| compound | symmetry | case | theory | result | experiment |
|---|---|---|---|---|---|
| Al2GeTe | I-42d | - | DFT-r2SCAN | density 3.95 g cm⁻³; ΔE vs. competing phases -5 meV/atom; E_coh 3.60 eV atom⁻¹ | - |
| cubic barium zirconium oxide | - | - | DFT-r2SCAN | density 6.18 g cm⁻³; ΔE vs. competing phases -52 meV/atom; E_coh 6.85 eV atom⁻¹ | density 6.232 g/cm³ (perovskite type, X-ray cell volume) |
| gamma-copper monobromide | - | - | r²SCAN+rVV10 | density 5.38 g cm⁻³; ΔE vs. competing phases 52 meV/atom; E_coh 3.11 eV atom⁻¹ | density 5.05 g/cm³, cohesive energy 557 kJ/mol (heats of formation) |
| Mn2Fe3Al4 | I4/mmm | no spin | DFT-r2SCAN | density 6.21 g cm⁻³; E_coh 3.92 eV atom⁻¹; DOS at E_F 1.082 per eV per atom | - |
| CuMg2InSe4 | Cm | - | r²SCAN+rVV10 | density 4.48 g cm⁻³; ΔE vs. competing phases 45 meV/atom; E_coh 3.61 eV atom⁻¹ | - |
| magnesium hafnate (MgHfO3) | R-3 | - | DFT-r2SCAN | density 7.30 g cm⁻³; ΔE vs. competing phases 60 meV/atom; E_coh 6.76 eV atom⁻¹ | - |
| Ca6ZrS8 | Fm-3m | - | DFT-r2SCAN | density 2.70 g cm⁻³; ΔE vs. competing phases -6 meV/atom; E_coh 5.12 eV atom⁻¹ | - |
| LuNi5 | P6/mmm | - | DFT-r2SCAN | density 10.04 g cm⁻³; ΔE vs. competing phases -15 meV/atom; E_coh 4.90 eV atom⁻¹; DOS at E_F 0.72 per eV per atom | - |
| delafossite copper scandium oxide | R-3m | - | DFT-r2SCAN | density 4.59 g cm⁻³; ΔE vs. competing phases 12 meV/atom; E_coh 5.99 eV atom⁻¹ | - |
| SnTe5 | P-3m1 | - | r²SCAN+rVV10 | density 6.68 g cm⁻³; ΔE vs. competing phases 66 meV/atom; E_coh 2.70 eV atom⁻¹; DOS at E_F 0.56 per eV per atom | - |
| NiRhAl2 | P4/mmm | - | DFT-r2SCAN | density 7.15 g cm⁻³; ΔE vs. competing phases 24 meV/atom; E_coh 5.22 eV atom⁻¹; DOS at E_F 0.39 per eV per atom | - |
| HoVO3 | Pnma | - | r²SCAN+U | density 7.91 g cm⁻³ | - |
| Mg2TaN3 | Cmc21 | - | DFT-r2SCAN | density 5.70 g cm⁻³; ΔE vs. competing phases 53 meV/atom; E_coh 5.56 eV atom⁻¹ | - |
| Al2IrO6 | P42/mnm | - | DFT-r2SCAN | density 6.67 g cm⁻³; ΔE vs. competing phases 41 meV/atom; E_coh 5.60 eV atom⁻¹; DOS at E_F 0.12 per eV per atom | - |
| Ti2SnO6 | P42/mnm | - | r²SCAN+U+rVV10 | density 5.24 g cm⁻³; ΔE vs. competing phases 29 meV/atom | - |
| HfSn2F8 | C2/m | - | r²SCAN+rVV10 | density 5.15 g cm⁻³; ΔE vs. competing phases 45 meV/atom; E_coh 5.05 eV atom⁻¹ | - |
| ThMoC2 | Pnma | - | DFT-r2SCAN | density 10.28 g cm⁻³; ΔE vs. competing phases 12 meV/atom; E_coh 7.04 eV atom⁻¹; DOS at E_F 0.22 per eV per atom | - |
| SrTiN2 | P4/nmm | - | DFT-r2SCAN | density 4.68 g cm⁻³; ΔE vs. competing phases -134 meV/atom; E_coh 5.62 eV atom⁻¹ | - |
| Zr3TiPb2N2 | P3m1 | - | DFT-r2SCAN | density 9.18 g cm⁻³; ΔE vs. competing phases 76 meV/atom; E_coh 5.70 eV atom⁻¹; DOS at E_F 0.47 per eV per atom | - |
| Fe6Zn | R-3m | - | DFT-r2SCAN | density 7.98 g cm⁻³; ΔE vs. competing phases 21 meV/atom; E_coh 4.19 eV atom⁻¹; DOS at E_F 0.58 per eV per atom | - |
| LiTiCoSi | F-43m | - | DFT-r2SCAN | density 5.08 g cm⁻³; ΔE vs. competing phases -16 meV/atom; E_coh 4.50 eV atom⁻¹ | - |
| Sr3Cr2O7 | I4/mmm | - | r²SCAN+U | density 5.41 g cm⁻³; ΔE vs. competing phases 6 meV/atom | - |
| BiInO4 | Cmmm | - | r²SCAN+rVV10 | density 8.09 g cm⁻³; ΔE vs. competing phases 24 meV/atom; E_coh 4.10 eV atom⁻¹ | - |
| K4CdAs2 | R-3m | - | r²SCAN+rVV10 | density 2.64 g cm⁻³; ΔE vs. competing phases -27 meV/atom; E_coh 2.12 eV atom⁻¹ | - |
| trirutile-type lithium hexafluoromolybdate(IV) | - | - | r²SCAN+U | density 3.74 g cm⁻³; ΔE vs. competing phases -41 meV/atom | - |
| LiF | Fm-3m | - | DFT-r2SCAN | density 2.71 g cm⁻³; ΔE vs. competing phases -764 meV/atom; E_coh 4.40 eV atom⁻¹ | density 2.635 g/cm³ (298 K), cohesive energy 849 kJ/mol, or 4.4 eV per atom (enthalpy of atomization) |
| Cu3Zn | P-6m2 | - | DFT-r2SCAN | density 8.89 g cm⁻³; ΔE vs. competing phases 51 meV/atom; E_coh 3.31 eV atom⁻¹; DOS at E_F 0.31 per eV per atom | - |
| CaCu3Ge4O12 | Im-3 | - | r²SCAN+U | density 6.30 g cm⁻³; ΔE vs. competing phases 29 meV/atom | - |
| GaAl2N3 | Cm | - | DFT-r2SCAN | density 4.27 g cm⁻³; ΔE vs. competing phases 6 meV/atom; E_coh 5.36 eV atom⁻¹ | - |
| Ga8BiAs7 | F-43m | - | DFT-r2SCAN | density 5.63 g cm⁻³; ΔE vs. competing phases 37 meV/atom; E_coh 3.18 eV atom⁻¹ | - |
| CaTi2SnO6 | Amm2 | - | DFT-r2SCAN | density 4.54 g cm⁻³; ΔE vs. competing phases 39 meV/atom; E_coh 6.14 eV atom⁻¹ | - |
| Cr9CoB6 | I4/m | - | DFT-r2SCAN | density 6.72 g cm⁻³; ΔE vs. competing phases 44 meV/atom; E_coh 4.85 eV atom⁻¹; DOS at E_F 0.54 per eV per atom | - |